Computed values

Calculations on neutral antisite W on the Si sublattice (W_{Si}) (site 1 of 2) in C2SiW [P3m1, No. 156] (32-atom cell, from the pure elements) with GGA-PBEsol yield an E_form of 2.37 eV. Calculations on neutral antisite Pt on the Ga sublattice (Pt_{Ga}) (4-fold site) in Al2Ga2PtZn [R3m, No. 160] (24-atom cell, from the pure elements) with MACE-MPA-0 (machine-learned potential) yield an E_form of -0.62 eV. Experimentally, TiSi2 (Fddd) has a work function of 4 eV (approximate mid-value of reported values). With r2SCAN meta-GGA, we obtain for the (001) surface of C54 TiSi2 [Fddd] (10.7 Å film) a workfunction of 3.66 eV. With GGA-PBEsol, we obtain for La substituting for Ca in CaIn2Si2 [P4mm] (25% La) an a-axis lattice constant of 4.404 Å, a c lattice constant of 7.064 Å, a ⟨d_NN⟩ (dopant site, 9-fold coordination) of 3.250 Å and a relative change in mean atomic volume of 0.903 %. With DFT-LDA, we obtain for a (111) surface slab of Al (about 12 Å thick) a near-Fermi-level density of states (DOS, window half-width ≈ 0.2 eV) of 0.488 states/eV per atom. Experimentally, the (110) surface of InP (F-43m) has a surface energy of 0.86 J/m² (single crystal, (110) face, indentation bend fracture). Calculations on the (110) surface plane of InP (12.5 Å film) with Vashishta (force field) yield a surface energy per unit area of 0.60 J/m². Measurements on YAlO3 (perovskite, Pnma) find a formation enthalpy of -1813.4 kJ/mol (298 K). Calculations on YAlO3 [R-3c] with GGA-PBEsol yield a formation energy per atom of -3.41 eV atom⁻¹. Calculations on the (11-20) surface plane of ordered Sn0.5Ge0.5Te [R3m, No. 160] (4.3 Å film) with GGA-PBE yield an ionization potential (IP) of 4.02 eV. Calculations on WTaS4 [P-6m2] with DFT-LDA yield a near-Fermi-level density of states (DOS, window half-width ≈ 0.4 eV) of 0.333 states/eV per atom. Calculations on an As-for-S substitution (As_{S}) in ordered HfS0.5Se1.5 [P3m1, No. 156] (1 in 4) with PBE+D3(BJ) (remark: doubtful) yield a net spin magnetisation per cell of 0.193 μ_B and a maximum spin magnetic moment on a single atom of 0.036 μ_B. Calculations on the (110) surface plane of H6Na2Pt [Fm-3m, No. 225] (5.1 Å film) with HSE06@PBE yield a calculated E_g (direct) of 5.268 eV. Calculations on a neutral Cl interstitial in Cs3RbCl4 [Cmmm] (32-atom cell) with DFT-LDA yield a net spin magnetisation per cell of 1 μ_B and a maximum spin magnetic moment on a single atom of 0.463 μ_B. With GGA-PBE, we obtain for the (001) surface plane of AlN3Sc2 [I4/mmm, No. 139] (19.6 Å film) a ⟨d_NN⟩ of 2.084 Å, a separation of the film's two opposite outermost atomic planes of 17.22 Å and a minimum interatomic distance of 2.039 Å. With GGA-PBEsol, we obtain for Ga3AlAsN3 [Pm] a mean bond length at the N site for 4-fold coordination of 1.996 Å and a mean bond length at the As site for 4-fold coordination of 2.328 Å. Calculations on the (001) surface plane of CsO4Se [I41/amd, No. 141] (14.6 Å film) with GGA-PBEsol yield a surface energy per unit area of 0.10 J/m². With DFT-LDA, we obtain for a two-dimensional structure of GeS4Sb2 a calculated ε(lowest unoccupied) − ε(highest occupied) of 0.055 eV. Calculations on a two-dimensional structure of S4SnTi [C2/m, No. 12] (2 layers) with DFT-LDA yield a workfunction of 6.54 eV. Calculations on ordered Zr0.5Ti0.5N [R-3m, No. 166] with r2SCAN+rVV10 yield a near-Fermi-level density of states (DOS, window half-width ≈ 0.4 eV) of 0.374 states/eV per atom. Calculations on a neutral Te-on-Se antisite (next to 3 Bi and 3 Sb) in a sheet of Bi2Sb2Se3Te3 (20-atom cell) with GGA-PBE yield a calculated maximum bandgap in the neighbourhood of the Fermi energy of 0.817 eV and a calculated ε(lowest unoccupied) − ε(highest occupied) of 0.817 eV. With GGA-PBE, we obtain for the (100) surface plane of As2In3Sb [Imm2, No. 44] (8.9 Å film) an ionization potential (IP) of 4.79 eV. Calculations on a two-dimensional structure of ordered GaTe0.5Se0.5 [R3m, No. 160] (3 layers) with PBE+D3(BJ) (remark: doubtful) yield an ionization potential (IP) of 5.34 eV. With GGA-PBE, we obtain for the (10-10) surface plane of Fe2Ni [P-3m1, No. 164] (3.5 Å film) a workfunction of 4.12 eV. Calculations on a neutral Fe monovacancy (V_{Fe}) in a sheet of FePS3 (30-atom cell) with DFT-LDA yield a net spin magnetisation per cell of 1.999 μ_B and a maximum spin magnetic moment on a single atom of 0.434 μ_B. Calculations on a Sn-for-Ga substitution (Sn_{Ga}) in ordered In0.5Ga0.5Te [R-3m, No. 166] (1 in 7) with GGA-PBEsol yield an a-axis lattice constant of 4.283 Å, a c lattice constant of 20.64 Å, a ⟨d_NN⟩ (dopant site, 6-fold coordination) of 3.060 Å and a relative change in mean atomic volume of 1.747 %.